SevenNet-l3i5 (machine-learned potential) predicts that Ba2IrO6 in Fm-3m has a polycrystalline longitudinal elastic wave velocity vl of 3.285 km/s, a S-wave velocity of the polycrystalline material of 1.585 km/s and a Debye temperature ΘD from the average sound velocity of 210.3 K.
MACE-MPA-0 (machine-learned potential) predicts that B3 BeTe has a polycrystalline longitudinal elastic wave velocity vl of 4.871 km/s, a S-wave velocity of the polycrystalline material of 2.780 km/s and a Debye temperature ΘD from the average sound velocity of 322.6 K.